First-principles data

Mo1 Se4 W1 [Pmmn], +0.5% biaxial strain in the (010) plane by PET-OMat-S+D3(BJ) (machine-learned potential) → elastic strain energy 0.682 meV per atom, mean biaxial stress (tension positive) 1.054 GPa